Crystal & Symmetry & Functional & ΔH$_{f}$ [eV atom⁻¹] \\
\hline
monoclinic beryllium zinc telluride BeZnTe$_{2}$ & Cm, #8 & DFT-PBEsol & -0.4 \\